Calculated properties

formula, space group, theory, phonon energy ħω below which 50% of the resistivity ρ(77 K) arises [meV]
Tm2Cu2In, P4/mbm, r2SCAN meta-GGA, 9.7